DFT results

According to r2SCAN+rVV10, rhombohedral Y8SiBi3Te4 (R-3m, rhombohedral) has a Bi 6p-band center vs. E_F (occupied states) of -2.85 eV, a Te 5s electron count per atom (filled states) of 1.6, a Te 5s-band center vs. E_F (occupied states) of -12.60 eV, a Te 5p electron count per atom (filled states) of 4.6 and a Te 5p-band center vs. E_F (occupied states) of -4.27 eV.

According to DFT (r2SCAN), orthorhombic Ti2TaGe6 (C222, orthorhombic) has an absorptive part of the interband relative permittivity at 3 eV of 20 and an absorptive part of the interband relative permittivity at 5 eV of 17.

At the DFT (r2SCAN) level, tetragonal Ca2Ni4GeSb3 (P-4m2, tetragonal) shows a calculated energy gap including spin-orbit interaction of 0.00 eV.

According to r2SCAN+rVV10, monoclinic NiN2S2 (C2/m, monoclinic) has a nearest-neighbour spacing d(N–N) of 1.09 Å and a minimum Ni–S interatomic distance of 2.25 Å.